Simulation summary

r²SCAN molecular dynamics run on clean Ge(100)-p(2×2) buckled-dimer surface after addition of 3.1 HCl per nm², recoil ejection of H from the surface, single recoil event of 3.32 eV, H knocked outward at 0° to the surface normal, starting 0.52 Å below the highest atom, 1 H-Ge bond to the substrate, 1.28 nm² supercell at 0 K finished: peak pull-back force F_max(H) = 2.78 eV/Å, upward displacement of the H atom at maximum force = 0.53 Å, ejection angle from the surface normal as the H clears the surface = 28 deg, E∥ of H as it clears the surface = 0.05 eV, slab kinetic energy as the H atom clears the surface = 0.03 eV, maximum substrate atom displacement at the moment of H escape = 0.03 Å